Calculated properties

With rev-vdW-DF2, we obtain for Al(CH3CH(CH2)CH3)Cl* → Al(CH3CH(CH2)CH3)* + Cl* on Al-terminated RuAl(100) (remark: this method puts whole depositions too far uphill) a reaction energy for separately adsorbed reactants and products of 0.46 eV.